Computed values

SiGe in P1, neutral Ge vacancy (site 3 of 7), 28-atom cell, Si-rich; r2SCAN meta-GGA; formation energy: 3.7 eV
Cs2KZrOF5 in I4mm, tetragonal, point defect V_F^0 (6-fold site), 30-site supercell, all Δμ = 0 relative to the elemental phases; HSE06 hybrid DFT (remark: doubtful: it includes the strain energy of another functional's geometry); formation energy: 6.6 eV
CoNi3CuAl5 in P4mm, neutral Ni-on-Cu antisite, 40-atom cell, from the pure elements; BEEF-vdW (remark: doubtful: it includes the strain energy of another functional's geometry); formation energy: -1.0 eV
Ga7P3AsSb3 in Cm, monoclinic, point defect V_Ga^0 (site 1 of 7), 42-site supercell, all Δμ = 0 relative to the elemental phases; r2SCAN meta-GGA (remark: doubtful); formation energy: 1.9 eV
Nb-Pd compound Nb8Pd in I4/mmm, tetragonal, point defect H_i^0, 27-atom supercell, Pd-rich conditions; MACE-MPA-0 (machine-learned potential); formation energy: -0.3 eV
Ta-Ni compound TaNi3 in P63/mmc, hexagonal, point defect V_Ta^0, 24-atom supercell, Ni-rich conditions; MACE-MPA-0 (machine-learned potential); formation energy: 1.5 eV
Ta-Mo compound TaMo7 in P4/mmm, tetragonal, point defect Mo_Ta^0, 32-atom supercell, Ta-rich conditions; r2SCAN meta-GGA; formation energy: 0.6 eV
Mg-Zr-Sn compound MgZr6Sn in P-6m2, hexagonal, point defect Sn_i^0, 24-site supercell, all Δμ = 0 relative to the elemental phases; rMS-RPBEl (remark: doubtful: it includes the strain energy of another functional's geometry); formation energy: 2.6 eV